O vacancy near the interface of SiO2 on the (0001) and (000-1) faces of 4H-SiC, 0.7 Å into the amorphous SiO2 from interface 2, the C face, (000-1), of 4H-SiC against SiO2, at a site bonded to 1 C + 1 Si / TASK (remark: one site in one model; a metastable level in HSE06; the defect moves or rebonds away from this site; the same calculation in HSE06 missed its lab check) / thermodynamic transition level ε(-1/-2) relative to the 4H-SiC valence band maximum: 2.63 eV